DFT results

Formula & Symmetry & Functional & Result \\
\hline
TiRh5Zn2 & I4/mmm & DFT (r2SCAN) & elastic constant (C11) 337 GPa; elastic constant (C12) 145 GPa; elastic constant (C13) 184 GPa; elastic constant (C33) 274 GPa; elastic constant (C44) 140 GPa; elastic constant (C66) 127 GPa \\
K$_{2}$Th(AsO$_{4}$)$_{2}$ & P2$_{1}$/c, monoclinic & DFT (r2SCAN) & elastic constant (C11) 81.0 GPa; elastic constant (C12) 39.5 GPa; elastic constant (C13) 22.5 GPa; elastic constant (C22) 124 GPa; elastic constant (C23) 20.1 GPa; elastic constant (C33) 86.8 GPa \\
Cd(CH$_{4}$N$_{2}$S)$_{2}$(SCN)$_{2}$ & P$\bar{1}$, triclinic & r2SCAN+rVV10 & elastic constant (C11) 28.1 GPa; elastic constant (C12) 17.7 GPa; elastic constant (C13) 17.3 GPa; elastic constant (C22) 27.9 GPa; elastic constant (C23) 18.5 GPa; elastic constant (C33) 45.7 GPa \\
LuIrSn & P$\bar{6}$2m, hexagonal & DFT (r2SCAN) & elastic constant (C11) 220 GPa; elastic constant (C12) 101 GPa; elastic constant (C13) 117 GPa; elastic constant (C33) 143 GPa; elastic constant (C44) 66.9 GPa \\
MgZn$_{3}$F$_{8}$ & Cm, monoclinic & DFT (r2SCAN) & elastic constant (C46) -3.8 GPa \\
Ag2Au3Zn4 & C2/m & DFT (r2SCAN) & elastic constant (C46) -25.5 GPa \\
C17H13CuN3O6 & C2 & r2SCAN+rVV10 & elastic constant (C46) 2.1 GPa \\
C$_{14}$H$_{8}$S$_{4}$ & Cc, monoclinic & r2SCAN+rVV10 & elastic constant (C44) 5.9 GPa; elastic constant (C55) 2.1 GPa; elastic constant (C66) 5.9 GPa; elastic constant (C15) -0.2 GPa; elastic constant (C25) -0.3 GPa; elastic constant (C35) -0.4 GPa \\
Pd$_{5}$Au$_{2}$In & I4/mmm, tetragonal & DFT (r2SCAN) & elastic constant (C11) 202 GPa; elastic constant (C12) 139 GPa; elastic constant (C13) 152 GPa; elastic constant (C33) 202 GPa; elastic constant (C44) 73.8 GPa; elastic constant (C66) 47.1 GPa \\
Na$_{2}$W$_{2}$O$_{7}$ & Cmc2$_{1}$, orthorhombic & DFT (r2SCAN) & elastic constant (C11) 373 GPa; elastic constant (C12) 42.1 GPa; elastic constant (C13) 71.9 GPa; elastic constant (C22) 109 GPa; elastic constant (C23) 26.9 GPa; elastic constant (C33) 147 GPa \\
LaZnPO & P4/nmm, tetragonal & DFT (r2SCAN) & elastic constant (C11) 180 GPa; elastic constant (C12) 40.6 GPa; elastic constant (C13) 46.8 GPa; elastic constant (C33) 109 GPa; elastic constant (C44) 35.1 GPa; elastic constant (C66) 49.8 GPa \\
Hf$_{3}$ZrSb$_{2}$As$_{2}$ & P3m1, trigonal & DFT (r2SCAN) & elastic constant (C11) 170 GPa; elastic constant (C12) 81.9 GPa; elastic constant (C13) 94.6 GPa; elastic constant (C33) 192 GPa; elastic constant (C44) 111 GPa; elastic constant (C14) 0.7 GPa \\
Ca$_{5}$Sb$_{2}$ & C2/c, monoclinic & r2SCAN+rVV10 & elastic constant (C44) 19.1 GPa; elastic constant (C55) 29.7 GPa; elastic constant (C66) 9.6 GPa; elastic constant (C15) 0.1 GPa; elastic constant (C25) -3.1 GPa; elastic constant (C35) 3.9 GPa \\
Ir2Zn5 & C2/c & DFT (r2SCAN) & elastic constant (C11) 175 GPa; elastic constant (C12) 79.9 GPa; elastic constant (C13) 77.2 GPa; elastic constant (C22) 183 GPa; elastic constant (C23) 125 GPa; elastic constant (C33) 232 GPa \\
Ta$_{3}$Nb & Cmcm, orthorhombic & DFT (r2SCAN) & elastic constant (C11) 271 GPa; elastic constant (C12) 157 GPa; elastic constant (C13) 158 GPa; elastic constant (C22) 276 GPa; elastic constant (C23) 155 GPa; elastic constant (C33) 273 GPa \\
Sc$_{2}$PtGe & P2$_{1}$/m, monoclinic & DFT (r2SCAN) & elastic constant (C11) 204 GPa; elastic constant (C12) 87.1 GPa; elastic constant (C13) 67.1 GPa; elastic constant (C22) 194 GPa; elastic constant (C23) 95.7 GPa; elastic constant (C33) 136 GPa \\